Simulation summary

CaHg2 (space group P6/mmm), (11-20) surface, 9.8 Å film | HSEsol (remark: doubtful: it includes the strain energy of another functional's geometry) | surface energy: 0.90 J/m2
BaYb2NiO5 (space group Immm, orthorhombic), (100) surface plane, 3.7 Å thick film | DFT-LDA (remark: doubtful) | work function: 4.23 eV
Ti2Pt (space group I4/mmm), (100) surface, 11.0 Å film | rev-vdW-DF2 | work function: 3.92 eV
CdMgZnO3 (space group Cmc21) | DFT (PBEsol) | hole mass (harmonic mean over directions): 0.665 m_e | energy of mixing from CdZn2O3 and CdMg2O3 in the P21 structure: -5.488 meV/atom
Ba3Ga2Si2 (space group Immm, orthorhombic), neutral Va_Ga, 35 atoms/cell | DFT (PBEsol) | density of states within about 0.4 eV of the Fermi level: 0.549 states/eV per atom
Hf2NbSnS8 (space group P2/m, monoclinic), nanosheet, 1 monolayer | HSE06+D3(BJ) | calculated band gap: 0.00 eV
TiCuB (space group Cmcm, orthorhombic), (001) surface plane, 4.5 Å thick film | r2SCAN meta-GGA | mean distance to the nearest neighbour: 2.059 Å | distance between the film's outermost nuclei: 3.091 Å | shortest distance between two atoms: 1.717 Å
Mg5Rh6Bi (space group C2/m, monoclinic) | AM05 | density of states within about 0.4 eV of the Fermi level: 0.400 states/eV per atom
Mn2PtGe (space group P4/mmm, tetragonal), In_Ge, 1/8 substitution | r2SCAN meta-GGA | substitution energy: 0.00 eV
Zr2Co2Au (space group P4/mbm, tetragonal), (100) surface plane, 10.3 Å thick film | DFT-LDA | calculated band gap: 0.00 eV
uranyl fluoride (space group R-3m, rhombohedral), nanosheet, number of layers: 4 | rVV10 | cleavage energy: 0.26 J/m2
BaRh2Zn (space group R3m, rhombohedral), (11-20) surface plane, 8.7 Å thick film | HSE06 hybrid DFT | work function: 3.11 eV
BaMgAu2Ga (space group I-4m2, tetragonal), (100) surface plane, 4.4 Å thick film | r2SCAN meta-GGA | work function: 2.61 eV
MnFeAs (space group F-43m, cubic), Mo_Mn, 1/8 substitution | SevenNet-l3i5 (machine-learned potential) | substitution energy: 0.29 eV
Hf3NbAg4Ge8 (space group I4mm, tetragonal) | HSE06 hybrid DFT | calculated band gap: 0.00 eV
OsTe2, (010) film, about 13 Å thick, with S for the outermost Te | DFT (PBEsol) | density of states within about 0.2 eV of the Fermi level: 0.444 states/eV per atom
NaPoSe2 (space group I41/amd, tetragonal), (110) surface plane, 8.4 Å thick film | r2SCAN meta-GGA | calculated smallest direct gap: 0.575 eV
BaSc2Ni9 (space group R-3m, rhombohedral) | r2SCAN meta-GGA (remark: doubtful) | bulk modulus: 134 GPa
NbNi4Ag (space group F-43m, cubic) | PET-OMat-S (machine-learned potential) | shear modulus (Hill average): 89.51 GPa | Young's modulus (Hill average): 231.7 GPa | elastic constant C11: 281.7 GPa | elastic constant C12: 140.5 GPa | elastic constant C44: 104.9 GPa | highest zone-centre vibration of the computed cell: 389.7 cm⁻¹
MgHOF (space group Pnma, orthorhombic), P_O, 1/8 substitution | r2SCAN meta-GGA (remark: doubtful: two programs disagree under PBEsol) | largest spin moment on one atom: 0.381 μB
β-mercury tetraborate, Si_B (site 2 of 2), 1/16 substitution | HSE06 hybrid DFT (remark: doubtful: it includes the strain energy of another functional's geometry) | substitution energy: 0.50 eV
NbWPtAl5 (space group Pmm2) | r2SCAN meta-GGA | volume: 15.3 Å³/atom
NaLiO2 (space group P63/mmc, hexagonal), (11-20) surface plane, 6.6 Å thick film | DFT (PBEsol) | ionization energy: 3.61 eV
BaSrZn2 (space group R3m, rhombohedral), Eu_Ba, 1/7 substitution | r2SCAN meta-GGA | largest spin moment on one atom: 7.004 μB
La3Fe2Sn7 (space group P2/m, monoclinic), Y_La (next to 4 Fe and 10 Sn), 1/6 substitution | r2SCAN meta-GGA (remark: doubtful) | net spin moment of the cell: 7.561 μB | largest spin moment on one atom: 2.082 μB
Cu5Al4 (space group I4/mmm), (110) surface, 11.1 Å film | HSE06 hybrid DFT (remark: doubtful: the k-mesh, or the interpolation on it, may be too coarse) | work function: 4.45 eV
Zr2Br3Cl3 (space group P-62m, hexagonal), neutral Va_Zr, 24 atoms/cell | rVV10 | density of states within about 0.4 eV of the Fermi level: 0.026 states/eV per atom
Ag3Cu7 (space group Pmmm, orthorhombic) | PET-OMAD-S (machine-learned potential) | bulk modulus: 138 GPa
RuGeSi (space group P4/nmm) | r2SCAN-L | calculated band gap: 0.00 eV
TaTi9Rh6 (space group Cmmm, orthorhombic), short dopant–dopant distance | DFT (PBEsol) | density of states within about 0.4 eV of the Fermi level: 0.903 states/eV per atom
MgCd3Zn2Se6 (space group P3m1, trigonal), neutral Va_Se (site 3 of 6), 48 atoms/cell | MN15 | calculated widest gap near the Fermi level: 2.796 eV | calculated gap between filled and empty levels: 2.796 eV
BaYbLuNiO5 (space group Imm2) | HSE06 hybrid DFT | mean distance from Lu to its 7 nearest neighbours: 2.318 Å